Simulation summary

| Compound | Method | Interfacial spacing d [Å] |
|---|---|---|
| film of Ni(111) on CoSi(001) | r2SCAN+rVV10 | 1.82 |
| film of Ba(110) on Mo2C(101) | r2SCAN+rVV10 | 2.24 |
| film of NiAl(110) on LaScO3(001) | r2SCAN+rVV10 | 1.98 |
| film of Re(0001) on β-silicon nitride-type Si3N4(0001) | r2SCAN+rVV10 | 1.88 |
| film of Zn(0001) on AlF3(01−12) | r2SCAN+rVV10 | 2.54 |
| film of Cu(111) on Li2O(111) | r2SCAN+rVV10 | 2.51 |
| film of Cu(111) on MgTiO3(0001) | r2SCAN+rVV10 | 2.28 |
| film of Pt(111) on zinc blende-type SiC(110) | r2SCAN+rVV10 | 2.08 |
| film of Ru(0001) on NiSi2(110) | r2SCAN+rVV10 | 1.92 |
| film of Zn(0001) on CaO(001) | r2SCAN+rVV10 | 2.83 |
| film of Pt(001) on β-silicon nitride-type Si3N4(0001) | r2SCAN+rVV10 | 1.35 |
| film of Pd(111) on Y2Si2O7(110) | r2SCAN+rVV10 | 2.12 |
| film of Sn(100) on Pt2Si(112) | r2SCAN+rVV10 | 2.21 |
| Sn(100) on ZrO2-ended BaZrO3(001) (cubic perovskite structure) | r2SCAN+rVV10 | 2.56 |